Computed values

Be-substituted rocksalt MgO (4 Be_Mg per 16-f.u. cell) ((001) epilayer with 0% biaxial strain, single SQS realization, P1 symmetry, pseudocubic lattice constants a ≤ b) was studied in r2SCAN+rVV10 (remark: this method missed its lab check; r2SCAN+rVV10 missed a lab check of how strain shifts anatase's soft mode), where its frequency of the a-polarised soft phonon equals 393 cm-1, its wavenumber of the soft transverse optical phonon polarised along b equals 393 cm-1, its polar soft-mode frequency ω$_{SM}$ along c equals 400 cm-1, its relative weight of the soft mode in the phonon part of the permittivity (E ∥ a) equals 0.14, its soft-mode fraction of the ionic dielectric constant along b equals 0.09 and its fraction of the c-axis ionic permittivity due to the soft mode equals 0.07. the third intermediate in the aqueous cleavage of the Si-O bond of SiF2-O in the ring SiF2O(SiH2O)4 (a cluster model of SiO2) by F⁻ (3 further explicit waters, etchant at 1 mol/L, associative path; at this point: adduct) was studied in ωB97M-V/SMD//B3LYP-D4, where its Wiberg bond index of the Si–O bond to the leaving group equals 0.33, its IAO atomic charge at the Si centre equals 1.93 e and its net atomic charge of the leaving O from IAO population analysis equals -0.84 e. the gas-phase dissociative ionization e⁻ + BH2Ph → BH2⁺ + Ph + 2 e⁻ was studied in r2SCAN-D4//ωB97X-D3(BJ) (remark: not checked against measurements), where its E$_{th}$ (thermochemical, 0 K) equals 13.36 eV. The reaction Si3H8(g) + H* → SiH3* + Si2H6(g) (exchange with a surface group; the molecule's Si atom gives one of its own H atoms to the leaving group, and takes the surface's) at a surface Si atom that is rebonded to a step on H-covered Si(001)-2×1 with rebonded SB steps (4.73 nm² cell) was studied in transition-state theory on r2SCAN+rVV10 (remark: not checked against measurements; a lower path may exist), where its log10 of the rate in s⁻¹ per unoccupied site for gas-phase reactant at 1 Torr crossing the barrier at 400 °C equals -10.4, its log10 of the rate in s⁻¹ per unoccupied site for gas-phase reactant at 1 Torr crossing the barrier at 600 °C equals -7.7, its log10 of the rate in s⁻¹ per unoccupied site for gas-phase reactant at 1 Torr crossing the barrier at 800 °C equals -6.0, its log10 of the rate in s⁻¹ per unoccupied site for gas-phase reactant at 1 Torr crossing the barrier at 1000 °C equals -4.8, its log10 of the rate coefficient in s⁻¹ for crossing the barrier out of the adsorbed state at 400 °C equals -1.6 and its log10 of the rate coefficient in s⁻¹ for crossing the barrier out of the adsorbed state at 600 °C equals 1.7. Within ωB97M-V/SMD//B3LYP-D4, the fourth transition state in the aqueous cleavage of the Si-N bond of Si(NH2)2(OH)-NHSiH3 (a cluster model of silicon nitride) by water (helped by HF) (3 further explicit waters, etchant at 1 mol/L, associative path; at this point: Si-N breaks) is found to have a Wiberg bond index of the Si–N bond to the leaving group of 0.12, an IAO atomic charge at the Si centre of 1.85 e and a net atomic charge of the leaving N from IAO population analysis of -1.01 e. oxygen vacancy in amorphous indium–gallium–zinc oxide (In:Ga:Zn atomic ratio 4:2:3) (model 5 (168 atoms/cell)) was studied in HSE06 (relaxed in HSE06) + transition-state theory with r2SCAN prefactors (remark: a learned potential made the glass; not checked against measurements), where its defect diffusivity at 100 °C in charge state +2, as log10(D in cm²/s) equals -21.9, its defect diffusivity at 200 °C in charge state +2, as log10(D in cm²/s) equals -17.5, its defect diffusivity at 300 °C in charge state +2, as log10(D in cm²/s) equals -14.6 and its defect diffusivity at 400 °C in charge state +2, as log10(D in cm²/s) equals -12.6. Reacted SiCl4 (split into Cl3Si (on Hf and O) and Cl (on Hf)) on clean ($\bar{1}$11)-oriented monoclinic HfO$_2$ surface (coverage = 0.76/nm2) was studied in r2SCAN on r2SCAN+rVV10 geometries (remark: other products may be lower), where its vacuum level with the adsorbate relative to that of the adsorbate-free surface equals 0.00 eV. Within rev-vdW-DF2, NHNH* dissociation to NHN* + H* at the (111) surface of platinum (remark: this method missed its lab check) is found to have an E$_a$ from the adsorbed reactant of 0.72 eV and an E$_{TS}$ − E(gas-phase reactant) of -0.90 eV. the gas-phase dissociative electron attachment e⁻ + TaS2 → TaS + S⁻ was studied in B2GP-PLYP-D3(BJ)//ωB97X-D3(BJ) (remark: not checked against measurements; a ground state's spin is unsure), where its E$_{th}$ (thermochemical, 0 K) equals 3.39 eV. One Cl2 molecule in silicon oxycarbide (amorphous, 9 at% C, 0 at% H, model formula Si$_{42}$C$_{10}$O$_{64}$) was studied in transition-state theory on PBE0-D3(BJ) on r2SCAN+rVV10 geometries (remark: not checked against measurements; the glass is a bond-switching model; for the intact gas, which may also react with the glass; may be too low, as a cell with no path isn't counted; uncertain by an order of magnitude or more; a real film may be far more permeable; in some cells the top is approximate, as no saddle converged), where its log10 of the permeability coefficient in mol/(m·s·Pa) at infinite dilution and 200 °C, median over 4 simulation cells equals -24.5, its log10 of the permeability coefficient in mol/(m·s·Pa) at infinite dilution and 400 °C, median over 4 simulation cells equals -21.9 and its log10 of the permeability coefficient in mol/(m·s·Pa) at infinite dilution and 900 °C, median over 4 simulation cells equals -19.2. Within harmonic transition-state theory on rev-vdW-DF2, the elementary step Ru(PF$_2$)$_2$(PF$_3$)* + * → Ru(PF$_2$)(PF$_3$)* + PF$_2$* on Ru(0001) (remark: this method missed its lab check on barriers; a ligand is bound by another atom than usual) is found to have a log10 k$_{fwd}$ (s⁻¹) at 200 °C of 4.3, a log10 k$_{fwd}$ (s⁻¹) at 300 °C of 5.8 and a log10 k$_{fwd}$ (s⁻¹) at 400 °C of 6.9. Within HSE06+rVV10 on r2SCAN+rVV10 geometries, one Sc atom on free-standing monolayer 1H-WS2 with two neighbouring empty S columns (remark: the same calculation in r2SCAN+rVV10 missed its lab check) is found to have a depth of the deepest binding site below the free-atom energy (positive if bound) of 5.01 eV, a transition-state energy for penetration relative to the free atom of -1.89 eV, a most favourable site energy, adatom on the perfect sheet taken as zero of -3.58 eV and a transition-state energy for passing through the sheet, relative to an adatom on the pristine sheet of -0.46 eV. P substituting for Al at the metastable form of the coincidence interface of RuAl(110) with O-terminated α-quartz SiO2(0001) (one impurity atom per 1.26 nm², near-coincidence match of 10:6 surface cells, in-plane rotation 0°, misfit accommodated by straining SiO$_2$ 1.1% and -1%) was studied in DFT-r2SCAN (remark: not checked against measurements; an idealized interface, with no sites tried inside the SiO2; the partner has distorted; the clean interface may be only metastable; may not be fully relaxed; the host has moments that may be an artifact; the interface was relaxed in a higher electronic state; the conductor would break within itself first; the fracture surfaces are metastable; the bare oxygen-rich face may have a lower form), where its E$_{seg}$,FS (substitutional site in bulk RuAl, solute on the RuAl fracture surface, negative if favourable) equals -0.81 eV. Within DFT-r2SCAN, a single Cl-for-O substitution in an amorphous oxide with cation composition In:Ga:Zn = 2:1:2 (site-averaged, E$_F$ at the CBM, relative to ½Cl$_2$ and ½O$_2$) (remark: a learned potential made the glass; not checked against measurements; some of its traps are shallow in r2SCAN, and may ionise in a larger cell) is found to have a formation energy in charge state -1 of 3.64 eV. Within transition-state theory on rev-vdW-DF2//r2SCAN+rVV10, the reaction Ru(EtCp)(NC4H4) → C11H12NRu* + H* (by C-H scission; Ru(EtCp)(NC4H4) = (ethylcyclopentadienyl)(pyrrolyl)ruthenium) on bare W(110) (1.13 nm² cell, gas at 10 Pa) (remark: this method missed its lab check on sticking probabilities; crowded by its periodic images; the adsorbed molecule has a nearly broken bond; with estimated vibrations) is found to have an Arrhenius activation energy for reaction from the adsorbed state (250 °C) of 1.22 eV and a log10 k$_{fwd}$ (k$_{fwd}$ in s⁻¹, adsorbed reactant) at 250 °C of 1.2. Within RPBE, W at the fcc Cu Σ5 (310)[001] symmetric tilt GB (1 solute atom per 0.81 nm²) (remark: only its sign in r2SCAN was checked against measurements) is found to have a Rice-Wang ΔW$_{sep}$ per solute, no solute migration to a better surface site after cleavage (< 0 embrittling) of 1.54 eV.